Computed values

rubidium beryllium arsenide RbBeAs (space group P63/mmc, #194) by r²SCAN => B_0 41 GPa
CaYAu2Sn2 (space group P-3m1) by PBEsol => DOS within ~0.2 eV of E_F 0.486 states/eV per atom, isotropic shear modulus μ (Hill approximation) 31.34 GPa, E_VRH 80.27 GPa, c11 136.5 GPa, c12 48.45 GPa, c13 42.74 GPa
IrYF6 (space group R-3) by r²SCAN (remark: doubtful: it relaxed to a cell whose proportions differ from the given one's by over 8%) => cell volume per atom 14.7 A^3/atom
Pt-Fe compound PtFe15 (space group Pm-3m, #221), +1% axial strain in the [001] direction by PBEsol => DOS within ~0.4 eV of E_F 0.902 states/eV per atom, spin polarisation of the electronic states near the Fermi level 16.20 %, largest single-site spin moment (m_max) 2.370 Bohr magnetons, E_strained − E_unstrained 0.520 meV/atom, axial stress under uniaxial loading (tensile positive) 1.638 GPa